DFT results

* near-interface N_O in an a-HfO2/a-In3GaZn2O8 stack, mixed In/Zn coordination (3 In, 1 Zn), 2.6 Å inside a-In3GaZn2O8 from interface 1: HISS (remark: one site in one model; a metastable level in HSE06; includes a wider rearrangement of the stack; the same calculation in HSE06 missed its lab check) defect level (+2/+1) above E_V of a-In3GaZn2O8 1.99 eV
* interstitial O near the interface of amorphous Al2O3 on amorphous In3GaZn2O8, 2.2 Å into the amorphous Al2O3 from interface 1, bonded to 1 Al + 1 In + 1 O at charge +2, bonded to 2 Al + 1 In at charge -2: HSE06 hybrid DFT (remark: one site in one model; the defect moves or rebonds away from this site; not converged with the cell's size; its depth differs with its charge; this method missed its lab check) defect level (-1/-2) above E_V of a-In3GaZn2O8 2.05 eV, separation between the amorphous In3GaZn2O8 conduction-band edge and the -1/-2 trap level, E_C − E_t 0.21 eV, defect level (-1/-2) above E_V of a-Al2O3 1.98 eV, separation between the amorphous Al2O3 conduction-band edge and the -1/-2 trap level, E_C − E_t 3.45 eV